molybdenite (MoS2) [P6_3/mmc], neutral Mo-on-S antisite defect, 24-atom simulation cell by r²SCAN+rVV10 -> net spin moment of the cell 2 μB, largest spin moment on one atom 1.830 μB
ordered In0.5Al0.5N, film with its surfaces parallel to the (010) planes, slab thickness of about 12 Å, indexed in the ordered cell, In atoms nearest the surface replaced with Y by r²SCAN -> electron affinity 1.87 eV